Simulation summary

When the etch step *RuF4 + *F → RuF5(g) (the Ru is an adatom, and takes F from the terrace) on (0001) surface of ruthenium carrying 4.0 F per nm² on the terrace (in-plane supercell area: 1.01 nm2) is calculated with rev-vdW-DF2//r2SCAN+rVV10 (remark: not checked against measurements; its electronic state is in doubt; the initial surface has a lower form), the reaction energy (to the adsorbed products, before desorption) is 0.29 eV and the reaction energy (to the adsorbed product in its lowest form found) is 0.22 eV. When the elementary step CH3CH2OH* → CH3CH2O* + H* on Br-covered Mo(110) with 5.3 preadsorbed Br atoms per nm² (periodic surface cell of 1.12 square nanometres) is calculated with RPBE//rev-vdW-DF2 (remark: not checked against measurements; the layer rearranges into a higher form than its reference, and a lower one may exist), the reaction energy (each species adsorbed separately) is -0.74 eV.